compound; space group; case; functional; result
TiGe2; #139; on the lattice of MoGe2; OFR2; "average DOS within approximately ±0.2 eV of the Fermi level 0.847 states/eV per atom; average band velocity magnitude at EF 4.478 10⁵ m/s"
SnZnSe2; #186; -; vdW-DF-cx; calculated minimum direct energy gap 0.769 eV
Mo2RhPt; Cmmm; -; MACE-MPA-0 (machine-learned potential); average volume per atom 15 A^3/atom
Pt5NiSnSi2; I-4m2; -; PET-OMat-S (machine-learned potential); enthalpy of formation -0.6 eV atom⁻¹